rev-vdW-DF2//r2SCAN+rVV10 predicts that octylphosphonic acid adsorbed on methylated a-SiO2 (SiOCH model) with 2.8 Si-CH3 and 1.4 OH per nm² (2.90 nm² surface unit cell) (remark: not checked against measurements; one patch of a glass that a learned potential made; the slab may have a lower form) has an energy of molecular adsorption, with negative values meaning bound of -1.38 eV.
rev-vdW-DF2//r2SCAN+rVV10 gives tetrakis(dimethylamido)hafnium adsorbed on a full inhibitor layer of aniline (bound by aniline → C6H6N* + ½ H2; 4.5 per nm²) on TiN(100) (clean surface) (1.78 nm² surface unit cell) (remark: not checked against measurements; its electronic state is in doubt) an energy of molecular adsorption, with negative values meaning bound of -0.58 eV.
rev-vdW-DF2//r2SCAN+rVV10 gives WCl5 adsorbed on a full inhibitor layer of aniline (bound by aniline → C6H6N* + ½ H2; 2.0 per nm²) on clean (110) surface of tungsten (1.48 nm² surface unit cell) (remark: not checked against measurements; the inhibitors move aside, over an unknown barrier) an energy of molecular adsorption, with negative values meaning bound of -4.13 eV.
rev-vdW-DF2//r2SCAN+rVV10 gives HfCl4 adsorbed on a full inhibitor layer of ethanethiol (bound by EtSH + OH* → C2H5S* + H2O; 3.3 per nm²), less one molecule per cell, on amorphous HfO2 with 6.7 OH per nm² (1.19 nm² cell) (remark: not checked against measurements; includes a rearrangement of the surface; one patch of a glass that a learned potential made) an energy of molecular adsorption, with negative values meaning bound of -1.67 eV.